Calculated properties

compound  space group  case  functional  remark  result
3R-MoSeS  R3m  F on Se's site  r2SCAN+rVV10 with HSE06 band edges  -  unpaired electrons (charge +1) 0.00; unpaired electrons (charge 0) 1; unpaired electrons (charge -1) 0.00
Ca2MgO3  P-3m1  La on Ca's site  r2SCAN with HSE06 band edges  further charges may be stable  unpaired electrons (charge +1) 0.00; unpaired electrons (charge 0) 1
GaBiTeO₆  P312  lead at the bismuth position (Pb_Bi)  r2SCAN with HSE06 band edges  -  unpaired electrons (charge +1) 0.00; unpaired electrons (charge 0) 1; unpaired electrons (charge -1) 0.00
Mg3ZnO4  Pmmm  interstitial H  r2SCAN with HSE06 band edges  -  unpaired electrons (charge +1) 0.00; unpaired electrons (charge 0) 1; unpaired electrons (charge -1) 0.00
AgAlSiSe4  I-4  Al vacancy  r2SCAN+rVV10 with HSE06 band edges  further charges may be stable  unpaired electrons (charge +2) 1; unpaired electrons (charge +1) 0.00; unpaired electrons (charge -1) 0.00; unpaired electrons (charge -2) 1; unpaired electrons (charge -3) 0.00
SnHfO₄  Cmmm  chlorine at the oxygen position (Cl_O), Wyckoff position 4i (0, 0.31, 0)  r2SCAN with HSE06 band edges  further charges may be stable  unpaired electrons (charge +1) 0.00; unpaired electrons (charge 0) 1
ordered MgTe₀.₅S₀.₅  P3m1  fluorine at the sulfur position (F_S)  r2SCAN+rVV10 with HSE06 band edges  -  unpaired electrons (charge +1) 0.00; unpaired electrons (charge 0) 1; unpaired electrons (charge -1) 0.00
GaAl3O6  P-1  Ga vacancy  r2SCAN with HSE06 band edges  further charges may be stable  unpaired electrons (charge -3) 0.00
MgSeO₃  Pnma  nitrogen at the oxygen position (N_O), 4c (0.07, 0.25, 0.82)  r2SCAN with HSE06 band edges  -  unpaired electrons (charge +1) 0.00; unpaired electrons (charge 0) 1; unpaired electrons (charge -1) 0.00
WMg₃N₄  Pmn2₁  vacant tungsten site (Vac_W)  r2SCAN with HSE06 band edges  further charges may be stable  unpaired electrons (charge +3) 1; unpaired electrons (charge +2) 0.00; unpaired electrons (charge +1) 1; unpaired electrons (charge 0) 0.00; unpaired electrons (charge -1) 1; unpaired electrons (charge -2) 0.00
K2LiInAs2  Cmce  As vacancy, site 8f at 0 0.1 0.23  r2SCAN+rVV10 with HSE06 band edges  further charges may be stable  unpaired electrons (charge +1) 0.00; unpaired electrons (charge 0) 1; unpaired electrons (charge -1) 0.00
W2SeS3  Pm  interstitial H  r2SCAN+rVV10 with HSE06 band edges  -  unpaired electrons (charge +1) 0.00; unpaired electrons (charge 0) 1; unpaired electrons (charge -1) 0.00